Calculated properties

According to DFT-LDA, InZrHf₂C (space group P4/mmm) has a mean density of states in a window of roughly ±0.2 eV centred on EF of 0.487 states/eV per atom.
According to HSE, Al₆PdLa₂ (space group P3̄m1) has a mean density of states in a window of roughly ±0.2 eV centred on EF of 0.475 states/eV per atom.